Simulation summary

With Meep, on r²SCAN with the gap of HSE06, we obtain for Nd4Cd15S21 in P31m a wire-grid extinction ratio at 193 nm of 38.6 dB and a wire-grid transmittance at 193 nm of 26 %.

Calculations on monoclinic Sn<sub>2</sub>ZnBr<sub>6</sub> in Cm with Meep, on r²SCAN with the gap of HSE06 yield a wire-grid extinction ratio at 193 nm of 21.2 dB and a wire-grid transmittance at 193 nm of 27 %.

With Meep, on r²SCAN+rVV10 with the gap of HSE06, we obtain for Sb3AsO6 in P-1 a wire-grid extinction ratio at 193 nm of 41.0 dB and a wire-grid transmittance at 193 nm of 27 %.

Calculations on monoclinic Pd<sub>3</sub>Ca<sub>6</sub>SrO<sub>12</sub> in P2/c with Meep, on r²SCAN with the gap of HSE06 yield a wire-grid extinction ratio at 193 nm of 38.5 dB and a wire-grid transmittance at 193 nm of 27 %.

Calculations on orthorhombic GaBa<sub>3</sub>S<sub>4</sub>Cl in Pnma with Meep, on r²SCAN with the gap of HSE06 yield a wire-grid extinction ratio at 193 nm of 36.7 dB and a wire-grid transmittance at 193 nm of 23 %.

Calculations on pyrochlore dysprosium titanate with Meep, on r²SCAN with the gap of HSE06 yield a wire-grid extinction ratio at 193 nm of 22.8 dB and a wire-grid transmittance at 193 nm of 33 %.

Calculations on cubic indium(III) nitride (InN) in Pa-3 with Meep, on r²SCAN yield a wire-grid extinction ratio at 193 nm of 32.7 dB and a wire-grid transmittance at 193 nm of 28 %.

With Meep, on r²SCAN with the gap of HSE06, we obtain for tetragonal Zn<sub>8</sub>Mg<sub>19</sub>N<sub>18</sub> in I4/mmm (gap: HSE06, wavelength: 193, period: 100, width: 30, height: 180) a wire-grid extinction ratio at 193 nm of 52.1 dB and a wire-grid transmittance at 193 nm of 22 %.

Calculations on monoclinic Y<sub>4</sub>Ba<sub>4</sub>K<sub>8</sub>Se<sub>11</sub>SI<sub>3</sub>Br in P2<sub>1</sub>/m with Meep, on r²SCAN with the gap of HSE06 yield a wire-grid extinction ratio at 193 nm of 45.2 dB and a wire-grid transmittance at 193 nm of 27 %.

With an index that was given by hand, we obtain for SiSe2 in I-42d (gap: HSE06, wavelength: 193, period: 100, width: 30, height: 150) (remark: a lower bound, with an index that was given by hand) a wire-grid extinction ratio at 193 nm of 64.4 dB.

Calculations on Ta2B2As in R-3m with Meep, on r²SCAN yield a wire-grid extinction ratio at 193 nm of 25.6 dB and a wire-grid transmittance at 193 nm of 33 %.

Calculations on tetragonal rhodium vanadate (RhVO<sub>4</sub>) in I4<sub>1</sub>md with Meep, on r²SCAN with the gap of HSE06 yield a wire-grid extinction ratio at 193 nm of 32.6 dB and a wire-grid transmittance at 193 nm of 27 %.

With Meep, on r²SCAN with the gap of HSE06, we obtain for tetragonal Pd<sub>2</sub>Y<sub>2</sub>O<sub>5</sub> in P4<sub>2</sub>/m a wire-grid extinction ratio at 193 nm of 36.4 dB and a wire-grid transmittance at 193 nm of 28 %.

Calculations on rhombohedral lead metagermanate (PbGeO<sub>3</sub>) in R-3 with Meep, on r²SCAN+rVV10 with the gap of HSE06 yield a wire-grid extinction ratio at 193 nm of 30.1 dB and a wire-grid transmittance at 193 nm of 28 %.

Calculations on hexagonal thallium(I) orthophosphate (Tl<sub>3</sub>PO<sub>4</sub>) in P6<sub>3</sub> (gap: HSE06, wavelength: 193, period: 100, width: 30, height: 150) with Meep, on r²SCAN with the gap of HSE06 yield a wire-grid extinction ratio at 193 nm of 25.7 dB and a wire-grid transmittance at 193 nm of 28 %.

Calculations on Ba3RuOH6 in P4/mbm with Meep, on r²SCAN yield a wire-grid extinction ratio at 193 nm of 31.5 dB and a wire-grid transmittance at 193 nm of 30 %.

With Meep, on r²SCAN with the gap of HSE06, we obtain for rhombohedral SnHfS<sub>3</sub> in R-3 a wire-grid extinction ratio at 193 nm of 26.4 dB and a wire-grid transmittance at 193 nm of 28 %.

With Meep, on r²SCAN+rVV10 with the gap of HSE06, we obtain for tetragonal InSb<sub>3</sub>O<sub>6</sub> in I-42m a wire-grid extinction ratio at 193 nm of 39.4 dB and a wire-grid transmittance at 193 nm of 26 %.

With Meep, on r²SCAN with the gap of HSE06, we obtain for orthorhombic PdCa<sub>2</sub>H<sub>4</sub> in Pnma a wire-grid extinction ratio at 193 nm of 16.9 dB and a wire-grid transmittance at 193 nm of 29 %.

With Meep, on r²SCAN with the gap of HSE06, we obtain for tetragonal Ga<sub>2</sub>Mg<sub>2</sub>SrN<sub>4</sub> in P4/m a wire-grid extinction ratio at 193 nm of 41.2 dB and a wire-grid transmittance at 193 nm of 27 %.

With Meep, on r²SCAN+U with the gap of HSE06, we obtain for NbV3O8 in Immm a wire-grid extinction ratio at 193 nm of 35.7 dB and a wire-grid transmittance at 193 nm of 27 %.

Calculations on TiVSiO6 in P42nm with Meep, on r²SCAN+U with the gap of HSE06 yield a wire-grid extinction ratio at 193 nm of 32.5 dB and a wire-grid transmittance at 193 nm of 29 %.

Calculations on hexagonal rhenium triboride (ReB<sub>3</sub>) in P-6m2 (gap: HSE06, wavelength: 193, period: 100, width: 30, height: 225) with Meep, on r²SCAN yield a wire-grid extinction ratio at 193 nm of 44.7 dB and a wire-grid transmittance at 193 nm of 15 %.

Calculations on orthorhombic Ta<sub>2</sub>Ti<sub>2</sub>GaScO<sub>12</sub> in Cmm2 with Meep, on r²SCAN with the gap of HSE06 yield a wire-grid extinction ratio at 193 nm of 33.2 dB and a wire-grid transmittance at 193 nm of 26 %.

Calculations on triclinic V<sub>7</sub>Ti<sub>2</sub>Ga<sub>7</sub>O<sub>32</sub> in P1 with Meep, on r²SCAN with the gap of HSE06 yield a wire-grid extinction ratio at 193 nm of 51.3 dB and a wire-grid transmittance at 193 nm of 28 %.

With Meep, on r²SCAN with the gap of HSE06, we obtain for triclinic Al<sub>3</sub>Ga<sub>2</sub>SI<sub>9</sub> in P-1 a wire-grid extinction ratio at 193 nm of 48.1 dB and a wire-grid transmittance at 193 nm of 27 %.

With Meep, on r²SCAN+rVV10 with the gap of HSE06, we obtain for MgIn4ON4 in Cmc21 a wire-grid extinction ratio at 193 nm of 52.4 dB and a wire-grid transmittance at 193 nm of 28 %.

Calculations on monoclinic Fe<sub>4</sub>Co<sub>2</sub>TeSe<sub>5</sub> in Pm (gap: own, wavelength: 193, period: 100, width: 30, height: 150) with Meep, on r²SCAN yield a wire-grid extinction ratio at 193 nm of 32.7 dB and a wire-grid transmittance at 193 nm of 28 %.

With Meep, on r²SCAN+rVV10 with the gap of HSE06, we obtain for BaBi2O4 in C2/m a wire-grid extinction ratio at 193 nm of 57.2 dB and a wire-grid transmittance at 193 nm of 28 %.

With Meep, on r²SCAN with the gap of G₀W₀@r²SCAN, we obtain for orthorhombic AgTl<sub>2</sub>BrCl<sub>2</sub> in Cmmm (gap: G0W0, wavelength: 193, period: 100, width: 30, height: 150) a wire-grid extinction ratio at 193 nm of 36.4 dB and a wire-grid transmittance at 193 nm of 24 %.

With Meep, on r²SCAN with the gap of HSE06, we obtain for rhombohedral PdMgF<sub>6</sub> in R-3 a wire-grid extinction ratio at 193 nm of 28.7 dB and a wire-grid transmittance at 193 nm of 31 %.

Calculations on hexagonal Ta<sub>5</sub>Se<sub>8</sub> in P6<sub>3</sub>/mmc (gap: HSE06, wavelength: 193, period: 100, width: 30, height: 150) with Meep, on r²SCAN+rVV10 yield a wire-grid extinction ratio at 193 nm of 27.1 dB and a wire-grid transmittance at 193 nm of 29 %.